bare TiN(100), C atom (bonded to 3 H and F) of intact adsorbed CH3F, coverage 0.86 per nm² / r²SCAN on r²SCAN+rVV10 geometries (remark: the hole is probably overscreened in this small cell) / Bader charge of C with the core hole (hole charge included) -0.72 e / extra electrons in the adsorbate's Bader volumes with the core hole relative to the ground state (overestimate of charge transfer) 0.77
4H-SiC (11-20), clean, surface C atom (bonded to 3 Si, and to C of the adsorbate; level with the adsorbate-free surface's top heavy atom) beside reacted InMe3 (split into CH3In (on C and Si), CH3 (on Si) and CH3 (on C)), θ = 0.93 nm⁻² / r²SCAN on r²SCAN+rVV10 geometries (remark: other products may be lower) / Bader charge on C in the ground state -1.99 e / Bader charge of C with the core hole (hole charge included) -1.97 e
bare Ru(0001) slab, C atom (bonded to H, 2 C and Mo; C-C 1.39 to 1.42 Å, C-Mo 2.40 Å; one of 5 alike) of intact adsorbed Mo(C6H6)2, θ = 0.99 nm⁻² / r²SCAN on r²SCAN+rVV10 geometries (remark: partly dissociated, with a bond stretched by over 18%; at best metastable, as a reacted form is lower; a charge-transfer final state, so the main line may lie higher) / Bader charge of C with the core hole (hole charge included) -1.29 e / extra electrons in the adsorbate's Bader volumes with the core hole relative to the ground state (overestimate of charge transfer) 0.95
hydroxylated α-Al2O3(0001) surface with 15.3 bridging OH groups per nm², C atom (in C2CoO2; bonded to O and Co; one of 2 alike) of the adsorbed product of the step O-H* + CoCp(CO)2 → O-Co(CO)2* + CpH, θ = 0.73 nm⁻² / r²SCAN on r²SCAN+rVV10 geometries (remark: the product may have lower forms; less sure, as electrons probably drifted into a level that the hole pulls down) / Bader charge of C with the core hole (hole charge included) 0.42 e / extra electrons in the adsorbate's Bader volumes with the core hole relative to the ground state (overestimate of charge transfer) 0.39
hydroxylated m-HfO2(-111) slab with 2.3 singly coordinated and 2.3 bridge-bonded OH groups per nm² of surface, C atom (in C9H16HfN2; bonded to H, 2 C and Hf; one of 5 alike) of the adsorbed product of the step O-Hf(C5H5)(NMe2)2* + O → O-Hf(C5H5)(NMe2)(NMeCH2)* + OH (earlier: HfCp(NMe2)3 binds at O-H and loses NMe2 as HNMe2), θ = 0.76 nm⁻² / r²SCAN on r²SCAN+rVV10 geometries (remark: the product may have lower forms) / Bader charge on C in the ground state -0.20 e / Bader charge of C with the core hole (hole charge included) -1.29 e / extra electrons in the adsorbate's Bader volumes with the core hole relative to the ground state (overestimate of charge transfer) 0.18 / difference between the highest and lowest initial-state C 1s shifts of like atoms 0.11 eV
bare Cu(111), C atom (bonded to 3 H and N; one of 2 alike) of intact adsorbed AlH3(NEtMe2), coverage 1.14 per nm² / r²SCAN on r²SCAN+rVV10 geometries (remark: at best metastable, as a reacted form is lower; the hole is probably overscreened in this small cell; a charge-transfer final state, so the main line may lie higher) / Bader charge of C with the core hole (hole charge included) -0.84 e / extra electrons in the adsorbate's Bader volumes with the core hole relative to the ground state (overestimate of charge transfer) 0.66
clean InP(110) slab, C atom (bonded to 3 F and C; one of 2 alike) of intact adsorbed hexafluoroacetylacetone (enol), θ = 0.68 nm⁻² / r²SCAN on r²SCAN+rVV10 geometries (remark: less sure, as electrons probably drifted into a level that the hole pulls down) / Bader charge of C with the core hole (hole charge included) 0.84 e / extra electrons in the adsorbate's Bader volumes with the core hole relative to the ground state (overestimate of charge transfer) 0.24
clean GaN(10-10) slab, C atom (bonded to H and 2 C; C-C 1.38 to 1.41 Å) of intact adsorbed Pt(MeCp)Me3, θ = 1.01 nm⁻² / r²SCAN on r²SCAN+rVV10 geometries (remark: partly dissociated, with a bond stretched by over 18%; at best metastable, as a reacted form is lower) / Bader charge on C in the ground state -0.08 e / Bader charge of C with the core hole (hole charge included) -1.25 e / extra electrons in the adsorbate's Bader volumes with the core hole relative to the ground state (overestimate of charge transfer) 0.24
hydroxylated (0001) slab of hexagonal La2O3 (OH coverage: 10.0 nm⁻²), C atom (in C3H8AlO2; bonded to H, O and 2 C) of the adsorbed product of the step O-AlMe(OiPr)* + H2O → O-Al(OH)(OiPr)* + CH4 (earlier: AlMe2(OiPr) monomer binds at O-H and loses Me as CH4), θ = 0.83 nm⁻² / r²SCAN on r²SCAN+rVV10 geometries (remark: one of several forms of this termination; the surface is metastable, as it has a lower form; the product may have lower forms) / Bader charge on C in the ground state 0.61 e
tetragonal Ta4N3 [I4/mmm], C_i migration, on the way C takes a site of N and pushes that atom out, at the highest saddle for diffusion within the (001) plane, C next to 5 Ta, host N displaced off the lattice sites / r2SCAN / QTAIM atomic charge q(C) -1.58 e / V_Bader(C) 10.3 Å³
β-Si3N4(0001) surface with 6.0 NH2 and 6.0 NH groups per nm², C atom (in a molecule with no bond to the surface; bonded to 3 H and C; one of 2 alike) of intact adsorbed Ru(EtCp)2, θ = 0.67 nm⁻² / r²SCAN on r²SCAN+rVV10 geometries / Bader charge on C in the ground state 0.01 e / Bader charge of C with the core hole (hole charge included) -1.07 e / extra electrons in the adsorbate's Bader volumes with the core hole relative to the ground state (overestimate of charge transfer) 0.05 / difference between the highest and lowest initial-state C 1s shifts of like atoms 0.25 eV
hydroxyl-covered β-Ga2O3(010) slab with 5.8 terminal and 5.8 bridging OH per nm² of surface, C atom (in C2H5O; bonded to 3 H and C) of the adsorbed product of the step OH* + EtOH → OEt* + H2O, θ = 0.73 nm⁻² / r²SCAN on r²SCAN+rVV10 geometries (remark: the product may have lower forms) / Bader charge on C in the ground state 0.00 e / Bader charge of C with the core hole (hole charge included) -1.09 e / extra electrons in the adsorbate's Bader volumes with the core hole relative to the ground state (overestimate of charge transfer) 0.12